First-principles data

Formula & Symmetry & Functional & Result \\
\hline
BaCuSi4O10 & P4/ncc & r2SCAN & Si–O nearest-neighbor distance 1.59 Å; Cu–O nearest-neighbor distance 1.92 Å; Ba–O nearest-neighbor distance 2.73 Å \\
rock-salt CaO & Fm-3m & r2SCAN & Ca–O nearest-neighbor distance 2.40 Å \\
Bi2OS2 & P4/nmm & r2SCAN+rVV10 & Bi–O nearest-neighbor distance 2.34 Å; Bi–S nearest-neighbor distance 2.50 Å \\
SmCuP$_{2}$ & I4/mmm, #139 & r2SCAN & Cu–P nearest-neighbor distance 2.38 Å; P–P nearest-neighbor distance 2.66 Å; Sm–P nearest-neighbor distance 2.92 Å \\
BaPdGa & P4/nmm, #129 & r2SCAN+rVV10 & Pd–Ga nearest-neighbor distance 2.57 Å; Ba–Pd nearest-neighbor distance 3.32 Å \\
Ba6Pt2As & C2/m & r2SCAN+rVV10 & Ba–Pt nearest-neighbor distance 3.10 Å; Ba–As nearest-neighbor distance 3.21 Å \\
Ta$_{5}$NbC$_{6}$ & C2/m, #12 & r2SCAN & Ta–C nearest-neighbor distance 2.22 Å; Nb–C nearest-neighbor distance 2.25 Å \\
BaCaNi & C2/m, #12 & r2SCAN+rVV10 & Ni–Ni nearest-neighbor distance 2.36 Å; Ca–Ni nearest-neighbor distance 2.93 Å; Ba–Ni nearest-neighbor distance 3.06 Å \\
Bi$_{2}$(SO$_{4}$)$_{3}$ & R$\bar{3}$, #148 & r2SCAN & S–O nearest-neighbor distance 1.47 Å; Bi–O nearest-neighbor distance 2.28 Å \\
YAgZrS$_{4}$ & Imma, #74 & r2SCAN & Ag–S nearest-neighbor distance 2.54 Å; Zr–S nearest-neighbor distance 2.56 Å; Y–S nearest-neighbor distance 2.71 Å \\
Nb7Se12 & C2/m & r2SCAN+rVV10 & Nb–Se nearest-neighbor distance 2.59 Å \\
CuS2 & Pnnm & r2SCAN & S–S nearest-neighbor distance 2.02 Å; Cu–S nearest-neighbor distance 2.44 Å \\